Relaxed structures from a DFT study of a Si dangling bond (backed by two O and one Ge) near the interface of SiO2 on Ge(001)

They can include metastable forms and reference structures, such as a clean host or a free molecule. Learned potentials proposed many of the starting structures, and made any amorphous part.

A reaction's end (Ge96H6NO71Si30, net moment 1 μB), relaxed in HSE06:
204
Lattice="11.3532 0 0 0 11.3532 0 -0.0758 -0.4005 28.642" pbc="T T T"
O 7.789 8.21 0.108
O 0.062 5.647 0.356
O 5.651 11.205 0.426
Ge 9.783 10.319 0.601
Ge 6.882 6.903 0.849
Ge 10.294 4.388 0.891
H 9.964 7.849 1.044
Ge 6.674 1.137 1.067
Ge 2.001 1.861 1.103
Ge 3.642 3.705 1.073
Ge 4.496 10.047 1.075
Ge 1.159 6.774 1.177
Ge 11.031 8.47 2.086
Ge 8.457 5.513 2.157
Ge 8.423 -0.011 2.336
Ge 0.05 2.744 2.314
Ge 5.444 2.739 2.39
Ge 5.584 8.315 2.375
Ge 2.835 11.302 2.374
Ge 2.717 5.465 2.47
Ge 7.021 4.145 3.648
Ge 1.278 9.855 3.63
Ge 9.884 1.375 3.71
Ge 9.817 6.984 3.679
Ge 7.082 9.766 3.719
Ge 4.147 6.947 3.784
Ge 4.207 1.269 3.897
Ge 1.312 4.115 3.906
Ge 8.432 2.759 5.117
Ge 5.629 5.547 5.136
Ge 2.689 8.409 5.102
Ge 11.274 11.261 5.117
Ge 11.22 5.598 5.177
Ge 8.458 8.368 5.165
Ge 5.66 11.175 5.185
Ge 2.764 2.692 5.259
Ge 4.151 9.788 6.543
Ge 1.319 1.28 6.605
Ge 7.056 1.297 6.56
Ge 4.216 4.139 6.588
Ge 9.818 4.169 6.576
Ge 1.321 6.995 6.578
Ge 7.017 6.97 6.57
Ge 9.879 9.814 6.551
Ge 5.624 2.704 7.99
Ge 11.257 2.739 7.964
Ge 2.77 5.565 7.968
Ge 8.421 5.569 8.007
Ge 5.576 8.375 7.955
Ge 11.274 8.41 8.006
Ge 2.753 11.211 7.982
Ge 8.461 11.227 7.969
Ge 4.182 1.277 9.388
Ge 9.865 1.311 9.372
Ge 1.347 4.135 9.385
Ge 7.028 4.132 9.416
Ge 4.186 6.969 9.394
Ge 9.848 6.981 9.422
Ge 1.342 9.822 9.425
Ge 7 9.804 9.357
Ge 5.596 -0.15 10.798
Ge 11.271 -0.074 10.804
Ge 2.762 2.695 10.802
Ge 8.453 2.695 10.799
Ge 5.595 5.547 10.812
Ge 11.291 5.55 10.811
Ge 2.782 8.397 10.796
Ge 8.405 8.414 10.806
Ge 7.034 1.259 12.193
Ge 4.197 4.099 12.209
Ge 9.888 4.087 12.213
Ge 1.373 6.99 12.194
Ge 6.991 6.988 12.233
Ge 4.179 9.802 12.246
Ge 9.808 9.889 12.185
Ge 1.342 1.3 12.262
Ge 8.44 5.519 13.549
Ge 11.284 8.495 13.493
Ge 5.635 2.652 13.6
Ge 2.792 5.536 13.588
Ge 2.736 -0.159 13.67
Ge 8.398 -0.11 13.7
Ge 11.283 2.697 13.711
Ge 5.562 8.386 13.697
Ge 9.914 6.992 14.803
Ge 4.172 1.274 15.033
Ge 7.071 4.076 14.979
Ge 1.333 4.218 15.063
Ge 4.131 6.955 15.099
Ge 1.329 9.758 15.095
Ge 6.97 9.794 15.135
Ge 9.841 1.277 15.155
Ge 0.372 6.184 16.193
Ge 3.038 3.008 16.297
Ge 5.484 5.31 16.322
Ge 2.225 7.857 16.34
Ge 8.689 8.465 16.26
Ge 8.787 3.08 16.405
Ge 5.536 -0.1 16.516
H 9.871 4.15 16.549
Ge 11.009 10.911 16.488
O 9.934 9.561 16.818
O 4.223 4.196 16.856
O 6.627 1.017 17.34
O 2.448 2.346 17.837
O 6.453 5.686 17.77
O 10.869 6.056 17.753
O 8.257 7.648 17.752
H 2.514 8.194 17.8
O 4.61 10.439 17.812
O 8.351 2.752 18.095
O 5.698 8.086 18.122
O -0.029 -0.016 18.184
Si 6.931 7.076 18.447
Si 7.037 1.958 18.59
O 1.235 4.486 18.749
Si 5.188 9.395 18.911
O 5.86 2.973 18.983
Si 2.234 3.287 19.128
Si 0.151 5.6 19.16
O 8.991 10.611 19.318
Si 10.592 10.749 19.507
O 3.576 4 19.631
O 6.45 10.006 19.681
O 7.301 1.113 19.93
O 0.848 6.883 19.863
O 11.1 9.264 19.879
O 7.27 7.004 20.048
O 4.085 8.919 19.969
Si 5.067 3.745 20.131
O 10.391 4.958 20.117
Si 7.663 10.919 20.169
O 1.686 2.411 20.369
O 5.628 5.194 20.478
O 10.903 0.39 20.74
Si 0.538 8.197 20.753
O 9.592 2.637 21.157
Si 6.903 5.871 21.155
Si 9.591 4.245 21.31
O 8.086 4.791 21.287
Si 3.436 8.418 21.349
O 1.896 8.892 21.296
O 5.067 2.956 21.543
O 3.409 6.793 21.473
O 7.882 10.659 21.736
O 1.717 4.563 21.839
Si 10.476 1.466 21.854
Si 1.651 2.917 21.908
O 11.109 7.686 22.083
Si 2.714 5.706 22.463
O 0.381 2.189 22.555
O 4.225 9.1 22.582
O 10.318 4.575 22.723
O 6.509 6.378 22.652
O 2.885 2.454 22.824
Si 4.267 3.281 22.913
O 9.685 0.698 23.035
Si 8.205 0.079 23.114
O 3.912 4.85 23.145
O 7.189 1.305 23.369
O 1.814 6.592 23.476
Si 0.412 7.409 23.54
O 4.867 0.163 23.569
Si 4.383 10.015 23.907
O 5.144 2.744 24.131
O 8.355 5.359 24.149
Si 5.823 1.286 24.22
Si 9.934 5.132 24.178
Si 7.085 6.326 24.175
O 0.64 8.836 24.246
O 8.013 10.368 24.299
O 10.724 6.527 24.402
O 7.572 7.815 24.523
O 2.94 10.152 24.596
O 5.54 9.403 24.87
Si 7.142 9.261 25.078
Si 1.649 9.51 25.302
O 10.237 4.147 25.426
O 6.165 5.748 25.397
O 6.117 1.027 25.794
H 9.853 7.632 25.851
O 8.312 2.448 26.082
O 0.848 10.632 26.157
O 2.192 8.338 26.273
Si 9.216 3.689 26.603
O 7.597 9.356 26.625
Si 6.884 2.07 26.766
O 6.024 3.459 26.845
Si 6.558 4.994 26.8
N 9.767 7.705 26.85
O 8.184 4.913 26.957
H 10.301 6.991 27.32
Si 8.583 8.582 27.649
Si 0.816 10.918 27.754
Si 2.409 8.399 27.865
O 9.952 3.242 27.956
O 1.706 0.877 28.067
O 5.97 5.766 28.099
O 7.184 1.474 28.22
O 3.909 8.856 28.221
H 3.924 3.677 28.283
O 10.732 -0.198 28.453
O 2.062 6.962 28.471
O 1.413 9.559 28.461
